DFT results

With rVV10+SOC, we obtain for UTcC₂(001) surface in Pnma, No. 62 (16.4 Å thick layer) a work function of 4.85 eV.